Simulation summary

Within HSE06 + spin-orbit coupling, mohite (dicopper tin trisulfide) is found to have a maximum hole effective mass over all directions of 1.8 m0, a m*_DOS,h of 0.99 m0 and a 300 K effective density of valence-band states NV of 2.5e+19 per cm³. Experimentally, Cu2SnS3 (phase not stated) has a hole mass of 1.8 m_e.

Within HSE06 + spin-orbit coupling, Ag1 Cd2 Ga1 O4 in #121 is found to have a maximum hole effective mass over all directions of 28 m0, a m*_DOS,h of 7.4 m0 and a 300 K effective density of valence-band states NV of 5.1e+20 per cm³.

Within hybrid DFT (HSE06), bilayer calcium ruthenate in #36 is found to have a maximum hole effective mass over all directions of 44 m0, a m*_DOS,h of 3.6 m0 and a 300 K effective density of valence-band states NV of 1.7e+20 per cm³.

Sr2Ru7O18 in P-1 was studied in hybrid DFT (HSE06), where its maximum hole effective mass over all directions equals 22 m0, its m*_DOS,h equals 8.6 m0 and its 300 K effective density of valence-band states NV equals 6.4e+20 per cm³.